Calculated properties

dicobalt hexacarbonyl tert-butylacetylene adsorbed on a free monolayer of WSe2, molecularly adsorbed at 0.66 per nm² | r²SCAN+rVV10 | d_min(H_ads···Se_surf), nonbonded: 2.69 Å | largest-magnitude change in Co-C bond length on adsorption (signed): -0.013 Å | largest-magnitude change in Co-Co bond length on adsorption (signed): 0.012 Å